DFT results

According to PET-MAD-S 1.6 (machine-learned potential), BaSrAl4S8 in #21 has a polycrystalline transverse sound velocity of 2.835 km/s and a θD from elastic constants of 321.5 K.

According to rev-vdW-DF2, a two-dimensional structure of Ge2BiSb3Te8 in #6 (1 monolayer) has a calculated electronic band gap of 0.36 eV.